compound	symmetry	case	theory	remark	result	lab value
manganese beryllium carbide Mn3Be3C	Fd-3m	-	r2SCAN	-	shear modulus 129 GPa; Young's modulus 295 GPa	-
calcium tantalum oxide CaTa2O6	Pmc2_1	-	r2SCAN	-	net magnetic moment 0.00 μB per atom	-
Ag2InSbO6	Ibca	-	r2SCAN+rVV10	-	calculated band gap 0.52 eV	-
potassium iron palladium fluoride KFePdF6	I4/mmm	-	r2SCAN+U	-	gain of the lowest order found, collinear or not, over the try's own 0.0 meV per magnetic atom; gain of a non-collinear order with the crystal held 0.0 meV per magnetic atom; gain of a non-collinear order over the lowest collinear one 0.0 meV per magnetic atom; gain of a non-coplanar order over the lowest flat or collinear one 0.0 meV per magnetic atom; lead of the lowest order, collinear or not, over parallel spins 212 meV per magnetic atom; magnetisation with spins free to turn 0.00 T	-
lanthanum copper indium oxide La3Cu2InO9	P-3c1	(10-10) surface plane	r2SCAN+U	-	surface energy 1.14 J/m²	-
NaMn6O8(PO4)	I4_1/acd	transition: Curie	r2SCAN+U fit to orders, Monte Carlo	-	Curie temperature by the fit to orders 213 K	-
actinium titanium oxide AcTiO3	Pnma	-	r2SCAN+U	-	shear modulus 64 GPa; Young's modulus 170 GPa	-
B1 RbCl	-	spin polarisation off	r2SCAN	-	formation energy -2.23 eV per atom	RbCl (rock-salt, Fm-3m): formation enthalpy = -430.4 kJ/mol (298 K)
MnGa2Si3	Cmmm	-	r2SCAN	-	volume 17.9 Å³ per atom	-
AlRuVO5	Cc	-	r2SCAN+U	-	volume 9.9 Å³ per atom	-
FeTa3O6F6	P-1	-	r2SCAN+U+rVV10	-	shear modulus 51 GPa; Young's modulus 100 GPa	-
WBC	Pnma	-	r2SCAN	-	shear modulus 242.8 GPa; Young's modulus 595 GPa	-
Cs-Mg-Mn-Bi compound CsMgMnBi2	P4_2/mmc	-	r2SCAN	-	bulk modulus 20 GPa	-
ilmenite NaSbO3	-	-	AFQMC on cohesion (with the RPA's size correction)	-	cohesive energy by AFQMC 4.19 eV per atom; share of the cohesive energy that comes from correlation 49 %	-
Sc-Nb-Pd compound ScNb2Pd	P4/mmm	-	r2SCAN	-	density 7.67 g/cm³; energy above competing phases 259 meV/atom; cohesive energy 5.44 eV/atom; states at Fermi level 1.10 per eV per atom	-
LiAsN2	I-42d	(100) surface plane	r2SCAN	may be polar	surface energy 1.74 J/m²	-
strontium titanium carbide SrTiC	P4/nmm	-	r2SCAN	-	volume 26.0 Å³ per atom	-
nickel zirconium oxide NiZr2O5	Pnma	-	r2SCAN+U	-	volume 12.7 Å³ per atom	-
defect chalcopyrite ZnGa2Te4	I-4	-	HSE06	-	calculated least direct gap 1.99 eV; calculated band gap with spin-orbit coupling 1.50 eV	band gap = 1.35 eV (defect chalcopyrite, 298 K), band gap = 1.35 eV (defect chalcopyrite, 298 K, structure assignment uncertain)
Fe-Ni-Ir compound Fe2Ni2Ir	P2/m	-	r2SCAN	-	net magnetic moment 0.91 μB per atom	-
Sc2Ge2Te5	P1	-	r2SCAN+rVV10	-	volume 28.6 Å³ per atom	-
ScBeCF	P63mc	-	AFQMC on cohesion (against r2SCAN)	-	correction by AFQMC to the cohesive energy -0.16 eV per atom	-
manganese platinum silicide Mn6PtSi	P-6m2	(0001) surface plane	r2SCAN	-	surface energy 1.49 J/m²	-
Zn2OS	P2_1	-	r2SCAN+rVV10	-	calculated band gap 1.28 eV	ZnO0.5S0.5 (alloy): band gap = 2.6 eV (film)
Nb-Mn-Al compound NbMn3Al8	Pmmm	-	r2SCAN	-	density 4.49 g/cm³; energy above competing phases 131 meV/atom; cohesive energy 3.96 eV/atom; states at Fermi level 0.49 per eV per atom	-
Mn-Co-Ru compound Mn3CoRu4	P-3m1	-	r2SCAN	-	bulk modulus 196 GPa	-
nickel iron oxide NiFe2O4	Imma	transition: Curie	HSE06 fit to orders	-	Curie-Weiss temperature by the fit to orders in HSE06 -947 K	-
Y-Pd-Pt-Al compound YPdPt6Al4	I-4m2	-	r2SCAN	-	shear modulus 55 GPa; Young's modulus 151 GPa	-
cobalt platinum sulfide Co2PtS3	I4/mmm	-	r2SCAN+rVV10	-	largest atomic moment 1.39 μB; magnetisation 0.00 T; size of the spin polarisation at Fermi level 0.00 %; lead of parallel spins over the best other order -58 meV per magnetic atom	-
La-Co-Sn compound La12Co6Sn	Im-3	-	r2SCAN	-	density 6.70 g/cm³; energy above competing phases 59 meV/atom; cohesive energy 4.26 eV/atom; states at Fermi level 0.63 per eV per atom	-
Mn-Co compound Mn3Co	P4_2/mnm	(310) surface plane	r2SCAN	-	work function 4.03 eV	-
barium iridium sulfide Ba2Ir2S5	P3	-	r2SCAN	-	net magnetic moment 0.01 μB per atom	-